Calculations on a 4-atom Pd cluster on a free monolayer of MoS2, with one top S in 16 missing (lowest heaped or upright form) with r²SCAN+rVV10 yield a closest Pd···Pd contact within the cluster of 2.57 Å, a distance to the nearest surface S atom of 2.34 Å, a Σq_Bader over the cluster atoms of 0.16 e, a net spin magnetization of the cluster by Hirshfeld partitioning of 1.6 Bohr magnetons and an adhesion energy relative to the free cluster frozen in its supported geometry (positive = bound) of 5.31 eV. With PBEsol, we obtain for a 6-atom Pd cluster on Rh(111) (lowest flat-lying form) a closest Pd···Pd contact within the cluster of 2.68 Å, a distance to the nearest surface Rh atom of 2.60 Å, a Σq_Bader over the cluster atoms of -0.34 e, a net spin magnetization of the cluster by Hirshfeld partitioning of 0.0 Bohr magnetons and an adhesion energy relative to the free cluster frozen in its supported geometry (positive = bound) of 14.71 eV.